When the (010) surface of V3S4 (trivanadium tetrasulfide) (#12) (7.9 Å thick film) is calculated with SOGGA (remark: not the ground state; doubtful), the near-Fermi-level density of states (DOS, window half-width ≈ 0.2 eV) is 0.585 states/eV per atom, the DOS spin polarization near EF is 36.53 % and the largest single-site spin moment (m_max) is 1.889 μ_B.
When PbSn3Os4V4Li4 (#215) is calculated with PBEsol, the ΔE_mix vs. F-43m LiVOsSn and F-43m LiVOsPb is 0.221 meV per atom.
We ran r2SCAN on a neutral vacant nickel site (VNi) (site 5 of 7) in Ni13Cr2 (#2) (30-atom supercell, Ni-rich conditions) (remark: doubtful: the cells may be in different spin or electronic states, so their differences needn't come from the stated change) and found that its formation enthalpy is 0.15 eV.
When a neutral Cl vacancy (next to 1 Mg and 2 Mn) in a sheet of Mg2MnCl6 (27-atom cell) is calculated with vdW-DF, the total magnetization of the cell is 14 μ_B and the largest single-site spin moment (m_max) is 4.623 μ_B.
We ran r2SCAN on a europium dopant on a barium site (EuBa) in Bi3Ba4KO (#69) (1-in-16 replacement) and found that its total magnetization of the cell is 7 μ_B and its largest single-site spin moment (m_max) is 6.537 μ_B.
When the (100) surface of Ti6CoCu (I4/mmm) (6.3 Å film) is calculated with r2SCAN+rVV10, the vacuum work function is 4.10 eV.
We ran LDA on the (001) surface of Ni2Pt2CoMn (#10) (12.7 Å thick film) and found that its near-Fermi-level density of states (DOS, window half-width ≈ 0.2 eV) is 1.302 states/eV per atom, its DOS spin polarization near EF is -4.25 % and its largest single-site spin moment (m_max) is 3.218 μ_B.
We ran HSE06 on an oxygen dopant on a phosphorus site (OP) in MgBa2P2 (#72) (1-in-12 replacement) and found that its computed maximum bandgap in the neighbourhood of the Fermi energy is 1.300 eV and its computed gap between the highest occupied and lowest unoccupied levels is 0.000 eV.
We ran HSE06 on a germanium dopant on an aluminum site (GeAl) in Al2Sr3Si2 (#12) (1-in-10 replacement) and found that its near-Fermi-level density of states (DOS, window half-width ≈ 0.4 eV) is 0.259 states/eV per atom.
When a neutral vacant germanium site (VGe) (4-fold site) in ZnAu4Sr2Ge3 (#115) (cell size N_atoms = 30) is calculated with PBEsol, the near-Fermi-level density of states (DOS, window half-width ≈ 0.4 eV) is 0.433 states/eV per atom.
When Mo substituting for Nb (14-fold site) in Ta3Nb4Fe (P4/mmm) (1 in 16) is calculated with PBEsol, the near-Fermi-level density of states (DOS, window half-width ≈ 0.4 eV) is 1.081 states/eV per atom, the DOS spin polarization near EF is 4.40 %, the total magnetization of the cell is 2.296 μ_B and the largest single-site spin moment (m_max) is 1.131 μ_B.
We ran HSE12s on the (001) surface of Ca2AgGaN (P21/m) (7.4 Å film) and found that its near-Fermi-level density of states (DOS, window half-width ≈ 0.2 eV) is 0.259 states/eV per atom.
When Re substituting for In in zinc-blende InAs (F-43m) (6.25% Re) is calculated with HSE06 (remark: doubtful), the computed maximum bandgap in the neighbourhood of the Fermi energy is 0.337 eV. When undoped InAs (F-43m) is measured, the band gap is 0.35 eV (298 K).
When the (100) surface of InBa2O3Cl (#129) (10.5 Å thick film) is calculated with HISS, the VBM depth below vacuum is 5.58 eV.
When a bismuth dopant on a tellurium site (BiTe) (site 2 of 2) in Mo2WSe2Te4 (#187) (1-in-16 replacement) is calculated with HISS (remark: doubtful: the run may have ended in a false, metastable or unconverged electronic or spin state), the computed maximum bandgap in the neighbourhood of the Fermi energy is 0.272 eV, the computed gap between the highest occupied and lowest unoccupied levels is 0.000 eV, the total magnetization of the cell is 0.000 μ_B and the largest single-site spin moment (m_max) is 0.985 μ_B.
When the (11-20) surface of RbBrF6 (rubidium hexafluorobromate) (#166) (7.8 Å thick film) is calculated with TASK, the E_vac − E_CBM is 3.55 eV.
When a neutral nitrogen self-interstitial (N_i) in MoNbN2 (#51) (pure-element reservoirs, 32-atom supercell) is calculated with HSE06 (remark: doubtful: it includes the strain energy of another functional's geometry), the formation enthalpy is 2.50 eV.
When GaIn5N5Sb (#156) is calculated with r2SCAN, the length of lattice vector a is 3.640 angstrom and the lattice constant c is 18.23 angstrom.
When the (001) surface of ZrCu2S3 (#12) (12.8 Å thick film) is calculated with SevenNet-l3i5 (machine-learned potential), the surface energy σ is 0.35 J m-2.
When the (10-10) surface of PrLi3Sb2 (#164) (7.9 Å thick film) is calculated with r2SCAN, the magnetic moment is 0.34 μB/atom.
When the (001) surface of KNO2 (potassium nitrite) (#14) (13.4 Å thick film) is calculated with HSE06, the surface energy σ is 0.10 J m-2.
When the (11-20) surface of ordered AlP0.5As0.5 (#166) (9.0 Å thick film) is calculated with r2SCAN+D4, the surface energy σ is 0.92 J m-2.
When a neutral vacant phosphorus site (VP) (site 3 of 3) in Al5GaP3As3 (#25) (pure-element reservoirs, 24-atom supercell) is calculated with HSE06 (remark: doubtful: it includes the strain energy of another functional's geometry), the formation enthalpy is 3.89 eV.
When a neutral hafnium-on-cobalt antisite (HfCo) in CoMoTiHf (#216) (cell size N_atoms = 32) is calculated with PBEsol, the near-Fermi-level density of states (DOS, window half-width ≈ 0.4 eV) is 0.738 states/eV per atom.